DFT results

[hybrid DFT (HSE06)] Ca2Zn2GeSn (space group P-6m2): elastic constant C33 = 55.39 GPa, elastic constant C44 = 33.54 GPa, Poisson's ratio (Hill average) = 0.192, longitudinal speed of sound in a polycrystal = 4.563 km/s, transverse speed of sound in a polycrystal = 2.819 km/s, elastic Debye temperature = 321.8 K
[DFT (r2SCAN)] K2Y2SeS3 (space group Cm): volume = 27.1 Å³ per atom